Hf3S4SeTe (P3m1) (biaxially strained by +0.8% in the (0001) plane) was studied in HSE06+D3(BJ), where its computed electronic band gap equals 0.00 eV.
Within LAK, LaTiFe2Ge2 (P-3m1) is found to have a computed electronic band gap of 0.00 eV.
yttrium scandium carbide (Y3Sc3C2) (C2) was studied in LDA, where its electronic DOS in a window of about ±0.2 eV centered on the Fermi energy equals 1.226 states/eV per atom.
Within LDA, Pb3SSe2 (P-3m1) (-1.5% biaxial strain in the (0001) plane) is found to have a lowest optical phonon frequency at Γ (imaginary shown as negative) of -39.87 cm-1.
the Hf-Al compound Hf5Al4 (P6_3/mcm) was studied in PBEsol, where its average volume per atom equals 18.7 Å3/atom.
Within r2SCAN, Ba2YNbO6 (Fm-3m) (+2.4% biaxial strain in the (001) plane, other dimensions held) (remark: doubtful) is found to have an average electron effective mass of 0.76 mₑ.
Within HSE06, ordered Pb2Cu2Te0.5S0.5Se2 (P-1) ((100) in-plane biaxial strain of +2.4%, no out-of-plane cell relaxation) is found to have a computed direct band gap of 0.921 eV.
gold aluminum sulfide (AuAlS2) (P4_2/m) was studied in LDA (remark: doubtful: it includes the strain energy of another functional's geometry), where its heat of formation equals -0.64 eV atom⁻¹.